1. C at the asymmetric 52.2° grain boundary (3 -4 0)/(2 -11 10) (Σ75) in fcc Cu, lowest-energy structure located, 8.34 solutes per nm²: r²SCAN (remark: the solute changed the boundary's structure; a lower structure may exist) minimum C-Cu internuclear distance 1.91 angstrom, Bader charge averaged over the carbon impurity atoms -0.38 e, ⟨V_Voronoi⟩ of solute C 7.5 Å^3